Simulation summary

compound	space group	case	theory	remark	result
cubic Cr2Pt6B	Fm-3m	-	MS-PBEl	-	near-EF spin polarization 72.49 %; maximum site-projected spin moment 3.448 μ_B
hexagonal TiNbCo6	P-6m2	neutral Co vacancy (V_Co) (site 1 of 2), 24-atom supercell	DFT-PBEsol	-	near-EF spin polarization -3.49 %; net μ_spin per cell 1.183 μ_B; maximum site-projected spin moment 0.179 μ_B
tetragonal FePd2Cu(110) surface	P4/mmm	7.7 Å thick layer	DFT (LDA)	doubtful	near-EF spin polarization -60.92 %
tetragonal MnAu5Cu	P4/mmm	-	MS-PBEl	doubtful	near-EF spin polarization -6.92 %
L12 TiPd3	-	Fe dopant on a Ti site (Fe_Ti), 1-in-8 replacement	hybrid DFT (HSE06)	-	near-EF spin polarization -15.06 %; net μ_spin per cell 4.943 μ_B; maximum site-projected spin moment 3.938 μ_B
monoclinic HfNb2TiO8	C2	neutral Nb vacancy (V_Nb), 36-atom supercell	DFT (r2SCAN)	doubtful	near-EF spin polarization 5.69 %; net μ_spin per cell 0.493 μ_B
tetragonal CaZrFe4Si4	P4/mmm	neutral Zr vacancy (V_Zr), 40-atom supercell	DFT-PBEsol	-	near-EF spin polarization -23.39 %; maximum site-projected spin moment 0.646 μ_B
tetragonal FeCo2Ga4	I4/mmm	-	DFT (r2SCAN)	doubtful	near-EF spin polarization -39.49 %; maximum site-projected spin moment 1.934 μ_B
tetragonal Zr2FePd9	P4/mmm	neutral interstitial C (C_i), 24-atom supercell	DFT (r2SCAN)	-	near-EF spin polarization -43.46 %; net μ_spin per cell 7.31 μ_B
tetragonal MnNi2(001) surface	I41/amd	5.4 Å thick layer	DFT-PBEsol	doubtful	near-EF spin polarization 6.09 %
Np2Pd2In	P4/mbm	(100) surface, 3.8 Å film	DFT (LDA)	not the ground state	near-EF spin polarization 83.70 %; maximum site-projected spin moment 3.582 μ_B
Sc3Ir2Co	P-3m1	-	hybrid DFT (HSE06)	doubtful: the average over energy may be far from the value at the Fermi level itself, and can even change the other way	near-EF spin polarization 3.98 %